First-principles data

Ca6Cu2Ag (Immm) by r²SCAN => DOS at E_F 0.78 per eV per atom
Ba₄RhCuZn₂ (P6̄m2, No. 187) by r²SCAN+rVV10 => colour parameter L* 77, a* 0.00, b* 1, C*_ab 1
Sc₈RhZn₂ (C2/m, No. 12) by r²SCAN => mean Bader charge on scandium atoms 1.16 e, mean Bader charge on rhodium atoms -3.79 e, mean Bader charge on zinc atoms -2.75 e
Y2CoNiZn (Imm2) by r²SCAN => number of 4d electrons per yttrium atom in filled states 2.3, DOS-weighted average of E − E_F over occupied Y 4d states -2.05 eV, number of 3d electrons per cobalt atom in filled states 7.9, DOS-weighted average of E − E_F over occupied Co 3d states -1.81 eV, number of 3d electrons per nickel atom in filled states 8.9, DOS-weighted average of E − E_F over occupied Ni 3d states -2.07 eV
LaYAlGe (Amm2, No. 38) by r²SCAN => orbital-resolved DOS at E_F for La 5d (eV⁻¹ per La atom) 0.74, orbital-resolved DOS at E_F for La 4f (eV⁻¹ per La atom) 0.056, orbital-resolved DOS at E_F for Y 4d (eV⁻¹ per Y atom) 0.78, orbital-resolved DOS at E_F for Al 3p (eV⁻¹ per Al atom) 0.25, orbital-resolved DOS at E_F for Ge 4s (eV⁻¹ per Ge atom) 0.006, orbital-resolved DOS at E_F for Ge 4p (eV⁻¹ per Ge atom) 0.11
Na₄EuGe₂S₆ (C2, No. 5) by r²SCAN => saturation magnetisation μ_0M_s 0.28 T
Pd₅AuSb (P4/mmm, No. 123) by r²SCAN => mean Bader atomic volume of palladium 16.8 Å³, mean Bader atomic volume of gold 17.9 Å³, mean Bader atomic volume of antimony 17.6 Å³
La₄AgZn₃ (P4/mmm, No. 123) by r²SCAN => principal component of the electric field gradient at the silver site -0.81 ×10²¹ V/m², electric field gradient asymmetry η at the silver nucleus 0.00